First-principles data

When Ga substituting for Ge (site 3 of 4) in SnGe2Si4 (P1) (1 in 8) is calculated with DFT-r2SCAN, the lattice parameter a is 3.922 Å, the lattice parameter b is 6.941 Å, the lattice constant c is 12.16 Å, the mean distance between the dopant and its 4 nearest neighbours is 2.451 Å and the ΔV_atom/V_atom is -0.136 %.